DFT results

formula  space group  theory  average DOS within approximately ±0.2 eV of the Fermi level [states/eV per atom]
Hf4MoNb4  I4/mmm, No. 139  GGA-PBEsol  1.452